Calculated properties

When an O atom (in CH2O; bonded to C, and to Al of the surface) of reacted HCHO (turned into CH3O2 (with OH from the slab, on Al)) on amorphous Al2O3 with 7.2 OH per nm² (coverage 0.90 per nm²) is calculated with r2SCAN on r2SCAN+rVV10 geometries (remark: one small patch, and a learned potential made the glass; the surface is metastable, as it has a lower form; other products may be lower), the atoms-in-molecules (AIM) charge on O in the ground state is -1.39 e, the Q_Bader of O (final state, incl. core-hole charge) is -0.76 e and the adsorbate's uptake of Bader electrons in response to core ionisation (overstates the charge transfer) is 0.25.
We ran r2SCAN on r2SCAN+rVV10 geometries on an O atom (in C6H15O3Si; bonded to C and Si; one of 2 alike) of reacted Si(OEt)4 (split into C6H15O3Si (on Ir and O) and C2H5O (on Ir)) on Ir(111) surface with a 1/4 ML (2×2) oxygen overlayer in fcc hollow sites (coverage 0.98 × 10¹⁴ cm⁻²) (remark: other products may be lower) and found that its atoms-in-molecules (AIM) charge on O in the ground state is -1.39 e, its Q_Bader of O (final state, incl. core-hole charge) is -0.79 e, its adsorbate's uptake of Bader electrons in response to core ionisation (overstates the charge transfer) is 0.41 and its range (max − min) of O 1s shifts over like atoms in the initial-state approximation is 0.05 eV.